- LaAlO3 [I4/mcm], (100) surface, 8.1 Å film: PBEsol+D3 ionization energy 6.11 eV
- (110) cubic cadmium selenide surface [F-43m, No. 216], 8.8 Å thick layer: PBE+D3(BJ) ionization energy 5.74 eV [expt.: CdSe (phase not stated): ionisation energy 6.62 eV (single crystal, (110) face, 1x1 surface)]
- rhombohedral LuTlPI [R3m, No. 160], two-dimensional (2D) nanosheet, number of layers: 3: HSE06@PBE (remark: doubtful) ionization energy 5.69 eV
- C [Fd-3m], (110) surface, 15.1 Å film, hydrogen-capped: PBEsol ionization energy 2.97 eV